When arsenic in an interstitial position (As_i) in o-hafnium(IV) oxide (space group Pca2_1) is calculated with r²SCAN with HSE06 band edges (remark: a lower state may be missing; the guest may have taken a host atom's site), the lowest stable charge is -3 e.
When an O atom (bonded to 2 In and 1 Ga; 3.09 Å from the defect) at an O vacancy (charge 0; the missing O was bonded to 3 In; nearest metals In at 1.7 Å, In at 1.9 Å, In at 2.0 Å, Zn at 3.1 Å and Zn at 3.4 Å) in amorphous InGaZnO4 of low density (4.75 g/cm³) is calculated with HSE06 on r²SCAN geometries (remark: such values missed their lab check; a learned potential made the glass), the quadrupole coupling C_Q of ¹⁷O is 3.31 MHz.
We ran r²SCAN on r²SCAN+rVV10 geometries on an N atom (in C2H6NSi; bonded to 2 C and Si; accepting an H bond from O) of the adsorbed product of the step O-SiH(NMe2)2* → O-SiH(NMeCH2)* + HNMe2 (earlier: SiH(NMe2)3 binds at O-H and loses NMe2 as HNMe2) on α-cristobalite SiO2(101) with 4.9 single silanols per nm² (coverage 0.61 per nm²) (remark: the product may have lower forms) and found that its Bader charge of N (ground state) is -1.43 e, its Bader charge of N (with the core hole, counting its charge) is -1.25 e and its adsorbate's gain of Bader electrons with the core hole (which overstates the charge transfer) is 0.15.
When EtSH adsorbed on Si(100)-(2×1), with one NH2 and one H on each dimer, and every NH2 on the same side of the row (coverage 0.85 per nm², intact) is calculated with rev-vdW-DF2//r²SCAN+rVV10 (remark: not checked against measurements), the adsorption energy (negative if bound) is -0.38 eV.
We ran harmonic transition-state theory on r²SCAN+rVV10//rev-vdW-DF2 on detachment of acac from SiH in SiHOC(CH3)(CHC(CH3)(O))* on Ru(0001), with both fragments remaining adsorbed (acac: acetylacetonate) (remark: the same calculation in rev-vdW-DF2 missed its lab check on barriers) and found that its log10 of the forward rate constant in s⁻¹ (200 °C) is 8.0, its log10 of the forward rate constant in s⁻¹ (300 °C) is 8.9, its log10 of the forward rate constant in s⁻¹ (400 °C) is 9.6 and its log10 of the backward rate constant in s⁻¹ (300 °C, per site at unit coverages) is 8.2.